Calculated properties

| crystal | symmetry | system | method | result |
|---|---|---|---|---|
| plutonium oxyfluoride | No. 129 | phosphorus on the oxygen site, site fraction 1/8 | DFT-PBEsol | unit-cell edge length a 3.981 angstrom; unit-cell edge length c 5.691 angstrom; mean dopant–neighbour distance over the 4 closest atoms 2.485 angstrom; change in average atomic volume 4.582 % |
| Ba$_4$SrAu | No. 11 | (110) slab, film thickness 10.6 Å | DFT-r2SCAN | work function φ 2.40 eV |